crystal; space group; system; lab value; theory; result
tetragonal P2O5; P41212, No. 92; temperature: 300, grain: 20; -; DFT (r2SCAN); r2SCAN BTE lattice thermal conductivity along c at 300 K 26.42 W/m·K
cubic ZnO; F-43m, No. 216; temperature: 300; ZnO (P63mc): thermal conductivity 54 W/(m K) (single crystal, along c, 300 K); DFT (r2SCAN); r2SCAN BTE lattice thermal conductivity along c at 300 K 53.03 W/m·K
orthorhombic Al2BeGeN4; Pmn21, No. 31; temperature: 300, grain: 20; -; DFT (r2SCAN); r2SCAN BTE lattice thermal conductivity along c at 300 K 78.46 W/m·K
tetragonal ZrGeO4; I41/amd, No. 141; temperature: 300; -; DFT (r2SCAN); "r2SCAN BTE lattice thermal conductivity along c at 300 K 15.67 W/m·K; κ_lat/α_linear (r2SCAN, 300 K) 5.28 MW/m"
cubic CeBa6O8; Fm-3m, No. 225; temperature: 300; -; DFT (r2SCAN); r2SCAN BTE lattice thermal conductivity along c at 300 K 1.72 W/m·K
rhombohedral IrRu3Sn6LaTe6; R-3, No. 148; temperature: 300; -; DFT (r2SCAN); r2SCAN BTE lattice thermal conductivity along c at 300 K 0.67 W/m·K
tetragonal PtCs2Te8Se8; P-4b2, No. 117; temperature: 300; -; r2SCAN+rVV10; r2SCAN BTE lattice thermal conductivity along c at 300 K 0.18 W/m·K
LiCaAlF6; P-31c; temperature: 300; thermal conductivity 5.1 W/(m K) (single crystal, along c); DFT (r2SCAN); r2SCAN BTE lattice thermal conductivity along c at 300 K 4.88 W/m·K
orthorhombic InF3; Cmcm, No. 63; temperature: 300; -; DFT (r2SCAN); r2SCAN BTE lattice thermal conductivity along c at 300 K 2.56 W/m·K
rhombohedral Lu2S3; R-3c, No. 167; temperature: 300; -; DFT (r2SCAN); r2SCAN BTE lattice thermal conductivity along c at 300 K 7.72 W/m·K
orthorhombic SnMg2O4; Cmmm, No. 65; temperature: 300; -; r2SCAN+rVV10; r2SCAN BTE lattice thermal conductivity along c at 300 K 13.44 W/m·K
TaCu3Po4; P-43m; temperature: 300; -; DFT (r2SCAN); r2SCAN BTE lattice thermal conductivity along c at 300 K 3.06 W/m·K
cubic Ni3K8H12Br2; Pm-3m, No. 221; temperature: 300; -; DFT (r2SCAN); r2SCAN BTE lattice thermal conductivity along c at 300 K 1.23 W/m·K
ZnSb2; P41212; temperature: 300; -; DFT (r2SCAN); r2SCAN BTE lattice thermal conductivity along c at 300 K 5.09 W/m·K
cubic ZnO2; -; temperature: 300; -; DFT (r2SCAN); r2SCAN BTE lattice thermal conductivity along c at 300 K 12.83 W/m·K
wurtzite AlN; -; temperature: 300, grain: 20; thermal conductivity 285 W/(m K) (hexagonal); r2SCAN+rVV10; r2SCAN BTE lattice thermal conductivity along c at 300 K 320.41 W/m·K
trigonal Y2O2Se; P-3m1, No. 164; temperature: 300; -; r2SCAN+rVV10; r2SCAN BTE lattice thermal conductivity along c at 300 K 15.14 W/m·K
Cs4GaAlBi4; P21/m; temperature: 300; -; DFT (r2SCAN); r2SCAN BTE lattice thermal conductivity along c at 300 K 0.40 W/m·K
SrBe3O4; P-62c; temperature: 300; -; DFT (r2SCAN); r2SCAN BTE lattice thermal conductivity along c at 300 K 8.84 W/m·K
monoclinic ScSbO4; P2/c, No. 13; temperature: 300; -; DFT (r2SCAN); r2SCAN BTE lattice thermal conductivity along c at 300 K 18.04 W/m·K
monoclinic ordered Mg0.75Hg0.25As4; C2, No. 5; temperature: 300; -; DFT (r2SCAN); r2SCAN BTE lattice thermal conductivity along c at 300 K 0.56 W/m·K
tetragonal Al2ZnGeSb4; I-42m, No. 121; temperature: 300; -; DFT (r2SCAN); r2SCAN BTE lattice thermal conductivity along c at 300 K 26.35 W/m·K
orthorhombic WO3; Aem2, No. 39; temperature: 300; -; DFT (r2SCAN); r2SCAN BTE lattice thermal conductivity along c at 300 K 3.63 W/m·K
hexagonal ordered W0.5Mo0.5S2; P-6m2, No. 187; temperature: 300; -; r2SCAN+rVV10; r2SCAN BTE lattice thermal conductivity along c at 300 K 1.61 W/m·K